one Al adatom on Al(111) with substitutional Ir at x = 0.25 in the first atomic layer by r2SCAN+rVV10 (remark: this method missed its lab check on metal adatoms; a lower site may have been missed; the adatom is metastable, as it's lower once it enters or rearranges the surface; the added element's arrangement is assumed) → adsorption energy relative to the free atom (negative = bound) -2.588 eV
single Pd atom adsorbed on the pristine β-Si$_3$N$_4$(0001) surface by HSE06+D3(BJ)//r2SCAN+rVV10 (remark: the same calculation in r2SCAN+rVV10 missed its lab check on metal adatoms; the surface is metastable, as it has a lower form) → adsorption energy relative to the free atom (negative = bound) -3.753 eV
one Mn adatom on the Cu(111) surface biaxially compressed by 1.5% by DFT (PBEsol) (remark: the same calculation in r2SCAN+rVV10 missed its lab check on metal adatoms) → adsorption energy relative to the free atom (negative = bound) -2.814 eV
Au adatom on Fe(100) by r2SCAN+rVV10 (remark: this method missed its lab check on metal adatoms) → adsorption energy relative to the free atom (negative = bound) -4.096 eV
isolated Co adatom on Ru(0001) whose top layer contains Pb at a fraction of 1/4 by DFT (PBEsol) (remark: the same calculation in r2SCAN+rVV10 missed its lab check on metal adatoms; a lower site may have been missed; the adatom is metastable, as it's lower once it enters or rearranges the surface; the added element's arrangement is assumed) → adsorption energy relative to the free atom (negative = bound) -4.475 eV
isolated In atom on F–Si(111) with one F bonded to every outermost Si atom by DFT (PBEsol) (remark: the same calculation in r2SCAN+rVV10 missed its lab check on metal adatoms; an idealized termination) → adsorption energy relative to the free atom (negative = bound) -1.842 eV
Na adatom on Hf(0001) by RPBE (remark: the same calculation in r2SCAN+rVV10 missed its lab check on metal adatoms; the slab's magnetism may be an artefact) → adsorption energy relative to the free atom (negative = bound) -1.768 eV
single Ge adatom on bare Ti-terminated TiN(111) by rev-vdW-DF2 (remark: not checked against measurements) → adsorption energy relative to the free atom (negative = bound) -4.867 eV
a single Au adatom on Mo(211) by RPBE (remark: the same calculation in r2SCAN+rVV10 missed its lab check on metal adatoms) → adsorption energy relative to the free atom (negative = bound) -3.373 eV
single Mg adatom, θ-TaN(0001) with full NH coverage in place of the next N by rev-vdW-DF2 (remark: the same calculation in r2SCAN+rVV10 missed its lab check on metal adatoms; an idealized termination) → adsorption energy relative to the free atom (negative = bound) -1.520 eV
Si adatom on W(100) by r2SCAN+rVV10 (remark: not checked against measurements; the program warned about an electronic state; the slab's magnetism may be an artefact) → adsorption energy relative to the free atom (negative = bound) -7.255 eV
one Ta adatom on the Ni(111) surface biaxially compressed by 1.5% by RPBE (remark: the same calculation in r2SCAN+rVV10 missed its lab check on metal adatoms) → adsorption energy relative to the free atom (negative = bound) -5.871 eV
a single Si adatom on monolayer WSe2 by r2SCAN+rVV10 (remark: not checked against measurements) → adsorption energy relative to the free atom (negative = bound) -1.195 eV
isolated Al atom adsorbed on graphene at +3% biaxial strain by DFT (PBEsol) (remark: the same calculation in r2SCAN+rVV10 missed its lab check on metal adatoms) → adsorption energy relative to the free atom (negative = bound) -1.509 eV
Hf adatom on Rh(100) by r2SCAN+rVV10 (remark: this method missed its lab check on metal adatoms; the program warned about an electronic state) → adsorption energy relative to the free atom (negative = bound) -8.511 eV
F adatom on Nb(110) by RPBE (remark: not checked against measurements) → adsorption energy relative to the free atom (negative = bound) -5.327 eV
a single Zr adatom on Ta(110) by r2SCAN+rVV10 (remark: this method missed its lab check on metal adatoms) → adsorption energy relative to the free atom (negative = bound) -5.696 eV
Ga adatom on Ti(0001) by r2SCAN+rVV10 (remark: this method missed its lab check on metal adatoms) → adsorption energy relative to the free atom (negative = bound) -3.408 eV
a single Cr adatom on bare InAs(110) by HSE06+D3(BJ)//r2SCAN+rVV10 (remark: the same calculation in r2SCAN+rVV10 missed its lab check on metal adatoms; the adatom is metastable, as it's lower once it enters or rearranges the surface; it lies within the top layers, so is no ordinary adatom) → adsorption energy relative to the free atom (negative = bound) -2.090 eV
a single V adatom on monolayer MoTe2 by rev-vdW-DF2 (remark: the same calculation in r2SCAN+rVV10 missed its lab check on metal adatoms; a closer site of lower spin may have been missed) → adsorption energy relative to the free atom (negative = bound) -2.011 eV
a single Ag adatom on bare MgO(100) by HSE06+D3(BJ)//r2SCAN+rVV10 (remark: the same calculation in r2SCAN+rVV10 missed its lab check on metal adatoms) → adsorption energy relative to the free atom (negative = bound) -0.703 eV
single H adatom on bare α-quartz SiO$_2$(0001), closed by siloxane bridges by rev-vdW-DF2 (remark: not checked against measurements) → adsorption energy relative to the free atom (negative = bound) -0.052 eV
single Ir adatom on monolayer h-BN under 1.5% of biaxial tension by r2SCAN+rVV10 (remark: this method missed its lab check on metal adatoms; functionals disagree on its spin) → adsorption energy relative to the free atom (negative = bound) -1.151 eV
isolated Pt atom on bare Ge(100) with tilted surface dimers in p(2×2) order by rev-vdW-DF2 (remark: the same calculation in r2SCAN+rVV10 missed its lab check on metal adatoms; the adatom is metastable, as it's lower once it enters or rearranges the surface) → adsorption energy relative to the free atom (negative = bound) -5.072 eV
a single Ru adatom on Ag(111) under 3% of biaxial compression by RPBE (remark: the same calculation in r2SCAN+rVV10 missed its lab check on metal adatoms) → adsorption energy relative to the free atom (negative = bound) -1.908 eV
single oxygen adatom supported on monolayer PtSe$_2$ in the 1T phase by HSE06+D3(BJ)//r2SCAN+rVV10 (remark: not checked against measurements) → adsorption energy relative to the free atom (negative = bound) -2.631 eV
single Rh atom adsorbed on the pristine β-Mo$_2$N(001) surface by RPBE (remark: the same calculation in r2SCAN+rVV10 missed its lab check on metal adatoms) → adsorption energy relative to the free atom (negative = bound) -4.595 eV
a single Co adatom on Zn(0001) by DFT (PBEsol) (remark: the same calculation in r2SCAN+rVV10 missed its lab check on metal adatoms; the adatom is metastable, as it's lower once it enters or rearranges the surface; functionals disagree on its spin) → adsorption energy relative to the free atom (negative = bound) -3.051 eV
lone niobium adatom on monolayer MoSe$_2$ by r2SCAN+rVV10 (remark: this method missed its lab check on metal adatoms) → adsorption energy relative to the free atom (negative = bound) -2.172 eV
a single Mg adatom on bare GaN(10-10) by DFT (PBEsol) (remark: the same calculation in r2SCAN+rVV10 missed its lab check on metal adatoms; the adatom is metastable, as it's lower once it enters or rearranges the surface) → adsorption energy relative to the free atom (negative = bound) -1.656 eV
F adatom on Au(111) by r2SCAN+rVV10 (remark: not checked against measurements) → adsorption energy relative to the free atom (negative = bound) -2.988 eV
a single F adatom on bare InP(110) by r2SCAN+rVV10 (remark: not checked against measurements) → adsorption energy relative to the free atom (negative = bound) -3.367 eV